DFT results

Within r2SCAN+SOC + Boltzmann transport with a constant mean free path, Ni3Sn-type LaAl₃ (structure optimized with r2SCAN) (remark: not checked against measurements) is found to have a transverse orbital magnetoresistance Δρ/ρ (averaged over three axes, with field times mean free path at 100 T nm) of 3.2 %, a transverse orbital magnetoresistance Δρ/ρ (averaged over three axes, with field times mean free path at 1000 T nm) of 72 %, a longitudinal orbital magnetoresistance Δρ/ρ (averaged over three axes, with field times mean free path at 100 T nm) of 1.4 % and a longitudinal orbital magnetoresistance Δρ/ρ (averaged over three axes, with field times mean free path at 1000 T nm) of 28 %.
Within ωB97M-V//ωB97X-D3(BJ), SiF₂ClBr⁺ → SiF₂Cl⁺ + Br (gas phase) (remark: not checked against measurements) is found to have a dissociation energy at 0 K of 1.33 eV.
Within r2SCAN+rVV10, a top Hf atom (originally bonded to already come out onto the surface, 6.3 Å from its site, and has 6 F) carrying 1 CF3COO (the surface has 1 F fewer) on m-HfO₂(1̄11) fluorinated to 18.3 F per nm² (after surface restructuring, in a cell of 1.31 nm²) (remark: the surface has many rebuilt forms, and lower ones may exist; the surface is metastable, as it has a lower form) is found to have a Bader charge of the Hf atom of 2.86 e, a total Bader charge of the ligands of -0.73 e, an outward displacement of the Hf atom of -0.10 Å, a length of the Hf atom's shortest bond to the surface of 2.10 Å and a number of the Hf atom's remaining bonds to the surface of 3.
Within rev-vdW-DF2, EtOH adsorbed on TiN(111), with a full layer of O in the places of the next N, and H on one O in three (not dissociated, surface concentration 1.08E14 cm-2) (remark: not checked against measurements; an idealized termination) is found to have an adsorption energy (negative if bound) of -0.74 eV.
the conversion of [MoOF₃(HF)(H₂O)] to [MoF₅(H₂O)] in water with uptake of HF and release of H₂O was studied in PBE0-D3(BJ)/SMD//B3LYP-D4 with no outer waters (remark: not checked against measurements, and ωB97M-V/SMD's mean absolute error on binding constants is 8.1 log units), where its log10 of the equilibrium constant at 25 °C equals -5.7.
Within rev-vdW-DF2//r2SCAN+rVV10, the etch step (*Ge)SiCl3 → *GeCl + SiCl2(g) (SiCl2 leaving; once the site has reacted with 2 HCl) on Si0.5Ge0.5(100)-(2×1), with one Cl on each dimer atom (at the Si that starts bonded to Cl at 2.03, Cl at 2.03, Cl at 2.04 and Ge at 2.43 Å, whose 2.03 Å bond breaks, whose 2.43 Å bond breaks, 1.22 nm² cell) (remark: r2SCAN+rVV10 missed its lab check on barriers; includes the strain of a crowded layer; one random arrangement of the alloy) is found to have an activation barrier of 1.63 eV.
An O atom (bonded to 1 In, 1 Ga and 1 Zn; 2.46 Å from the defect) at an O vacancy holding one H (charge +1; as H on metal; the missing O was bonded to 2 Ga and 1 Zn; nearest metals Zn at 2.2 Å, Ga at 2.2 Å, Ga at 2.4 Å, Zn at 2.8 Å and Ga at 3.2 Å) in a-InGaZnO₄ was studied in LAK on r2SCAN geometries (remark: such values missed their lab check; a learned potential made the glass), where its quadrupole coupling C_Q of ¹⁷O equals 4.86 MHz.
Within scalar-relativistic CCSD(T), an isolated neutral Se–Re atom pair (b = 0 trajectory on the lowest electronic state found, as a function of relative translational energy) (remark: not checked against measurements) is found to have a distance of closest approach (at 1000 eV) of 0.676 Å.
the H₂O(a) + Br(a) → HBr(a) + OH(a) reaction on the Si-terminated (101̄1) slab of hexagonal MoSi₂ was studied in harmonic transition-state theory on rev-vdW-DF2 (remark: this method missed its lab check on barriers; the surface itself rearranges), where its log10 of the forward rate constant in s⁻¹ (200 °C, per site at unit coverages) equals 7.7, its log10 of the forward rate constant in s⁻¹ (300 °C, per site at unit coverages) equals 8.5 and its log10 of the forward rate constant in s⁻¹ (400 °C, per site at unit coverages) equals 9.0.
Within ωB97X-D3(BJ), gaseous 1-C4H8 (name: 1-butene) is found to have a shortest C-H bond length of 1.084 Å, a longest C-H bond length of 1.097 Å, a shortest C-C bond length of 1.327 Å and a longest C-C bond length of 1.524 Å.
Within transition-state theory on rev-vdW-DF2//r2SCAN+rVV10, the reaction NH2* + aniline → NHPh* + NH3 (surface group's replacement) on β-Si3N4(10-10) with 4.5 NH2 and 4.5 NH per nm² (1.32 nm² cell) (remark: not checked against measurements) is found to have a log10 of the rate constant of crossing the barrier in s⁻¹ (from the adsorbed state, 100 °C) of -8.7, a log10 of the rate constant of crossing the barrier in s⁻¹ (from the adsorbed state, 200 °C) of -4.1, a log10 of the rate constant of crossing the barrier in s⁻¹ (from the adsorbed state, 300 °C) of -1.1 and a log10 of the rate constant of crossing the barrier in s⁻¹ (from the adsorbed state, 400 °C) of 1.0.
the gas-phase dissociative ionization e⁻ + Si(NEt2)(OMe)3 → Si(OMe)3⁺ + NEt2 + 2 e⁻ was studied in r2SCAN-D4//ωB97X-D3(BJ) (remark: not checked against measurements), where its thermochemical threshold energy at 0 K equals 10.17 eV.
single In atom on freestanding GaSe monolayer with one Se vacancy in the top Se layer (adsorbed from above) was studied in r2SCAN+rVV10 (remark: this method missed its lab check), where its height above the sheet's mid-plane equals 3.71 Å.
Zr₃Al₃C₅ (No. 194) (structure optimized with r2SCAN) was studied in HSE06 + Boltzmann transport with a constant relaxation time (remark: the same calculation in r2SCAN missed its lab check on Hall coefficients for a constant mean free path; so anisotropic that a polycrystal's value can lie far from the mean; numerically unsure, as it hardly conducts in one direction), where its ordinary weak-field Hall coefficient at 295 K (negative if electron-like) (field along a) equals -6.34 ×10⁻¹⁰ m³/C, its ordinary weak-field Hall coefficient at 295 K (negative if electron-like) (field along c) equals -5.26 ×10⁻¹⁰ m³/C and its ordinary weak-field Hall coefficient at 295 K (negative if electron-like) (averaged over directions) equals -5.98 ×10⁻¹⁰ m³/C.
Within rev-vdW-DF2 + harmonic transition-state theory, O diffusion into the Rh(100) surface (adsorbed oxygen at 10.4 atoms per nm² (6 per cell), only the most loosely bound atom below the surface, moving from its most favorable site at most 2.15 Å deep to the most favorable one between 2.15 and 4.3 Å deep) (remark: not checked against measurements; the layer reconstructs the surface, and other reconstructions may be lower) is found to have a log10 of the rate constant in s⁻¹ (200 °C) of -13.2, a log10 of the rate constant in s⁻¹ (300 °C) of -8.6 and a log10 of the rate constant in s⁻¹ (400 °C) of -5.4.
the reaction Mo(NH3)F4* → MoF4* + NH3* on Mo/N-terminated β-Mo2N(001) was studied in optB88-vdW//rev-vdW-DF2 (remark: this method puts whole depositions too far uphill; the program warned about an electronic state), where its reaction energy (each species adsorbed separately) equals -0.07 eV.
the gas-phase dissociation BFCl2 → BFCl + Cl was studied in B2GP-PLYP-D3(BJ)//ωB97X-D3(BJ) (remark: not checked against measurements), where its bond dissociation energy at 0 K equals 5.08 eV.
SiHI(ads) on Si-terminated TiSi₂(111), C54 phase was studied in rev-vdW-DF2 (remark: this method missed its lab check), where its formation energy (against SiH4(g), HI(g) and H2(g)) equals -1.39 eV.
Ga_BV_N in an unsupported honeycomb BN monolayer (h-BN) was studied in dielectric-dependent range-separated hybrid r2SCAN, where its most stable charge with Fermi level in mid gap equals 0.00 e, its highest stable charge equals 1 e and its lowest stable charge equals -1 e.
Within DD-PBE0 on HSE06 geometries, a Si interstitial (Siᵢ) in 4H-SiC (4H polytype, charge -1, spin 1/2, about C1 symmetry, nucleus: Si with 4 C at 1.88 to 1.92 Å, 2.91 Å from the atom with the most spin) (remark: this charge is never the stable one) is found to have a net spin on the atom (in its Voronoi cell) of 0.046 electrons.
the gas-phase reaction SiH2(NMe2)2 → SiH(NMe2) + HNMe2 was studied in CCSD(T)//PBE0-D3(BJ) (remark: not checked against measurements), where its activation enthalpy at 298 K (one step) equals 282.6 kJ/mol.
Within HSE06, the H–N complex (Hᵢ–N_O) in α-quartz SiO₂ (charge +1, spin 1/2, about C1 symmetry, nucleus: O with 2 Si at 1.59 to 1.63 Å, 2.62 Å from the atom with the most spin) is found to have a net p spin on the atom (in its PAW sphere) of 0.019 electrons.
The reaction HfCp(OMe)3 → C8H13HfO3* + H* (by C-H scission; HfCp(OMe)3 = (cyclopentadienyl)trimethoxohafnium) at a full inhibitor layer of bis(dimethylamino)dimethylsilane (bound by SiMe2(NMe2)2 → SiC6H17N2* + ½ H2; 1.9 per nm²) on Ru (0001), bare (in-plane cell area 1.57 nm²) was studied in r2SCAN+rVV10 (remark: an unconfirmed saddle), where its Bader charge of the reacting C atom at the transition state equals 0.39 e and its Bader charge of the reacting H atom at the transition state equals -0.06 e.
the reaction H₂O + GeH(OH)(GeH₃)₂ → H₂ + Ge(OH)₂(GeH₃)₂ in aqueous solution (pure water as a continuum only, non-dissociated solutes at 1 mol/L) was studied in DLPNO-CCSD(T)/CBS//B3LYP-D4 plus ωB97M-V/SMD solvation (remark: checked against only a few measurements), where its Gibbs energy of reaction at 25 °C equals -15.0 kJ/mol.
Within B3LYP-D4/C-PCM, the third transition state in the aqueous cleavage of the Si-N bond of SiF3-N(SiH3)2 (a cluster model of silicon nitride) by water (helped by NH4⁺) (3 further explicit waters, etchant at 1 mol/L, associative path; at this point: H transfer) is found to have a Si-N distance (bond to the leaving group) of 1.817 Å and a magnitude of the imaginary frequency of 1064 cm-1.
Within r²SCAN, Ti_Mo at the unstable stacking fault along the 1/2[111̄] slip path on (112) in Mo (No. 229) is found to have a Bader charge of Ti (on the site nearest the fault plane) of 1.15 e, a distance from Ti to its nearest atom (on the site nearest the fault plane) of 2.728 Å, a Bader charge of Ti (far from the fault) of 1.20 e, a distance from Ti to its nearest atom (far from the fault) of 2.741 Å and a relaxation volume (far from the fault) of -0.2 Å³.
Within rev-vdW-DF2//r2SCAN+rVV10, the ligand transfer F* + Hacac → acac* + HF, which hands acac to a top Zn atom (originally bonded to 4 F and 1 O) on fluorinated ZnO(101̄0) in the wurtzite structure, 11.9×10¹⁴ F/cm² (1.34 nm² slab cell) (remark: not checked against measurements; the surface is metastable, as it has a lower form) is found to have an adsorption energy before reaction (negative if bound) of -0.94 eV, a reaction energy (from the separated reactants to the separated products) of -0.29 eV, a reaction energy (from the separated reactants to the adsorbed products, before desorption) of -0.39 eV, a desorption energy of the gaseous product of 0.10 eV and a reaction energy (from the separated reactants to the separated products, in the surface's lowest form found) of -0.48 eV.
the gas-phase ion-pair formation e⁻ + Rh(Me-amd)2 → Rh(Me-amd)⁺ + Me-amd⁻ + e⁻ (Me-amd: N,N'-dimethylacetamidinato) was studied in PBE0-D3(BJ)//ωB97X-D3(BJ) (remark: not checked against measurements), where its thermochemical threshold energy at 0 K equals 8.55 eV.
Within RPBE//r2SCAN+rVV10, the reaction Al(NMe2)2* + F* + Ga(NMe2)3(g) → Al(NMe2)3* + GaF(NMe2)2(g) at a top Al atom (originally bonded to 3 O and 3 F) on fluorinated α-Al2O3(0001), with 15.3 F per nm² (1.37 nm² cell) (remark: not checked against measurements; a state may be metastable; the last uptake includes an O atom's return to its site) is found to have a reaction energy of the ligand's uptake of 1.30 eV.
Within LAK on r2SCAN geometries, an O atom (bonded to 1 In, 1 Ga and 1 Zn; 2.51 Å from the defect) at an O vacancy (charge +2; the missing O was bonded to 2 In, 1 Ga and 1 Zn; nearest metals Zn at 1.8 Å, Ga at 2.5 Å, In at 2.6 Å, In at 2.7 Å and Zn at 3.5 Å) in amorphous In-Ga-Zn oxide (In:Ga:Zn = 4:2:3) (remark: such values missed their lab check; a learned potential made the glass; the structure isn't a minimum in HSE06) is found to have a quadrupole coupling C_Q of ¹⁷O of 4.14 MHz.
Within LAK ΔSCF on r2SCAN geometries, an O atom (neighbours In at 2.16 Å (which has 5 O), In at 2.16 Å (5 O), In at 2.23 Å (5 O), In at 2.28 Å (5 O); 2.29 Å from the defect) at an O vacancy (charge +2; the missing O was bonded to 4 In; nearest metals In at 2.2 Å, In at 2.4 Å, In at 2.4 Å, In at 2.7 Å and In at 4.0 Å) in amorphous In2O3 (remark: not checked against measurements; a learned potential made the glass; without the cell's charged background, about 0.2 eV higher per unit of positive charge) is found to have a core-level O 1s binding-energy shift (relative to its element's mean in the defect-free film) of 0.65 eV.
Within ωB97M-V//ωB97X-D3(BJ), the gas-phase dissociative electron attachment e⁻ + GaH(OMe)2 → Ga(OMe)2 + H⁻ (remark: not checked against measurements) is found to have a thermochemical threshold energy at 0 K of 2.63 eV.